First-principles data

1. Ta2NbN3 (P-62c), Hf substituting for Ta (6-fold site), 1 in 12: GGA-PBEsol (remark: doubtful) ΔE_sub -1.23 eV
2. defect chalcopyrite HgGa2S4, Al(Hg), 1 of 5 replaced: LDA (remark: doubtful: it includes the strain energy of another functional's geometry) ΔE_sub -0.83 eV
3. rock-salt VC (Fm-3m), Ti substituting for V, 1 in 16: LDA (remark: doubtful: it includes the strain energy of another functional's geometry) ΔE_sub -0.80 eV
4. Hf2CN (C2), Se substituting for C (site 3 of 3), 1 in 9: revTPSS (remark: doubtful: it includes the strain energy of another functional's geometry) ΔE_sub 2.87 eV